Within r2SCAN, Ca2BeN2 in I4/mmm is found to have a mean Bader charge (Ca) of 1.47 e, a mean Bader charge (Be) of 1.62 e and a mean Bader charge (N) of -2.27 e.

Ca2TiNbO6 in P21/m was studied in r²SCAN+U, where its mean Bader charge (Ca) equals 1.60 e, its mean Bader charge (Ti) equals 2.09 e, its mean Bader charge (Nb) equals 2.81 e and its mean Bader charge (O) equals -1.35 e.

Within r2SCAN, Pd2CuAu4 in C2/m is found to have a mean Bader charge (Pd) of 0.03 e, a mean Bader charge (Cu) of 0.41 e and a mean Bader charge (Au) of -0.12 e.

ZnMn3(P2O7)2 in P21/c was studied in r²SCAN+U, where its mean Bader charge (Zn) equals 1.48 e, its mean Bader charge (Mn) equals 1.61 e, its mean Bader charge (P) equals 3.88 e and its mean Bader charge (O) equals -1.56 e.

Within r2SCAN, tetragonal zircon BiVO4 is found to have a mean Bader charge (Bi) of 2.16 e, a mean Bader charge (V) of 2.25 e and a mean Bader charge (O) of -1.10 e.

Ba2Gd2Si4O13 in C2/c was studied in r2SCAN, where its mean Bader charge (Ba) equals 1.66 e, its mean Bader charge (Gd) equals 2.24 e, its mean Bader charge (Si) equals 3.31 e and its mean Bader charge (O) equals -1.62 e.

C6H6NNaO3S in P21/c was studied in r²SCAN+rVV10, where its mean Bader charge (Na) equals 0.90 e, its mean Bader charge (C) equals 0.02 e, its mean Bader charge (O) equals -1.43 e, its mean Bader charge (N) equals -1.27 e, its mean Bader charge (H) equals 0.19 e and its mean Bader charge (S) equals 3.39 e.

Within r2SCAN, BaZnSn3 in I4mm is found to have a mean Bader charge (Ba) of 1.28 e, a mean Bader charge (Zn) of -0.11 e and a mean Bader charge (Sn) of -0.39 e.

Within r2SCAN, Sc6AgTe2 in Pnma is found to have a mean Bader charge (Sc) of 0.99 e, a mean Bader charge (Ag) of -2.58 e and a mean Bader charge (Te) of -1.68 e.

V2Pd3Pt in Pmm2 was studied in r2SCAN, where its mean Bader charge (V) equals 1.19 e, its mean Bader charge (Pd) equals -0.52 e and its mean Bader charge (Pt) equals -0.83 e.

V6Rh5Pd in Pm was studied in r2SCAN, where its mean Bader charge (V) equals 1.04 e, its mean Bader charge (Rh) equals -1.06 e and its mean Bader charge (Pd) equals -0.93 e.

Y6IrBr10 in P-1 was studied in r²SCAN+rVV10, where its mean Bader charge (Y) equals 1.82 e, its mean Bader charge (Ir) equals -3.24 e and its mean Bader charge (Br) equals -0.77 e.

BaCe2MnS5 in I4/mcm was studied in r2SCAN, where its mean Bader charge (Ba) equals 1.53 e, its mean Bader charge (Ce) equals 1.86 e, its mean Bader charge (Mn) equals 1.17 e and its mean Bader charge (S) equals -1.29 e.

Y2Au4ZnIn in P4/mmm was studied in r2SCAN, where its mean Bader charge (Y) equals 1.79 e, its mean Bader charge (Au) equals -1.07 e, its mean Bader charge (Zn) equals 0.34 e and its mean Bader charge (In) equals 0.36 e.

Within r²SCAN+U, Ba2CuZnFe2F14 in C2/c is found to have a mean Bader charge (Ba) of 1.76 e, a mean Bader charge (Cu) of 1.45 e, a mean Bader charge (Zn) of 1.55 e, a mean Bader charge (Fe) of 2.13 e and a mean Bader charge (F) of -0.77 e.

Within r²SCAN+U+rVV10, TlVI3 in C2/c is found to have a mean Bader charge (Tl) of 0.65 e, a mean Bader charge (V) of 1.21 e and a mean Bader charge (I) of -0.62 e.